F migration along the Σ5 (210)[001] symmetric tilt grain boundary in fcc Rh was studied in DFT (r2SCAN) (remark: this method missed its lab check), where its migration barrier of the interstitial F (along [001]) equals 0.77 eV and its migration barrier of the interstitial F (along [1-20]) equals 1.13 eV.